First-principles data

formula & space group & case & theory & result \\
\hline
tetragonal Cs$_2$ZnSn & I4/m & - & hybrid DFT (HSE06) & calculated direct gap E$_g$^dir 0.20 eV \\
trigonal BaOs$_2$O$_6$ & P$\bar{3}$1m & - & DFT (r2SCAN) & net magnetization 0.2 μB/atom \\
tetragonal YBi$_2$O$_4$I & P4/mmm & - & r2SCAN+rVV10 & shear modulus 45 GPa; Young's modulus 112 GPa \\
α-CoV$_2$O$_6$ & - & - & PBEsol+DMFT at 600 K, paramagnetic & largest single-axis instantaneous local moment from dynamical mean-field theory 2.86 μ_B; maximum persistent local magnetic moment along one axis in the paramagnetic state (DMFT) 2.8 μ_B; DMFT band gap in the paramagnetic phase 2.1 eV \\
trigonal NiRhH & P3m1 & - & DFT (r2SCAN) & E$_f$ 0.1 eV atom⁻¹ \\
orthorhombic Cs$_2$AgMnCl$_5$ & Pmn2$_1$ & - & DFT (r2SCAN) & max. atomic moment 4.29 μ_B; J$_s$ 0.00 T; FM stabilisation energy against the most favourable competing order -3 meV per magnetic atom \\
hexagonal AlSe & P6$_3$/mmc & - & r2SCAN+rVV10 & E$_f$ -0.8 eV atom⁻¹ \\
BaSrF4 & I41/amd & - & DFT (r2SCAN) & average volume per atom 18 Å³/atom \\
orthorhombic KIn$_2$ & Imma & - & DFT (r2SCAN) & shear modulus 12 GPa; Young's modulus 32 GPa \\
tetragonal CrRh & P4/mmm & - & DFT (r2SCAN) & incompressibility 185 GPa \\
tetragonal Rb$_2$CaH$_4$ & I4/mmm & gap: HSE06, wavelength: 589, thickness: 500 & DFT (r2SCAN) & calculated E$_P$ at the smallest direct gap 1.86 eV \\
orthorhombic Sc$_3$Ti$_2$GeSi$_2$ & Cmcm & - & DFT (PBE) & average volume per atom 18 Å³/atom \\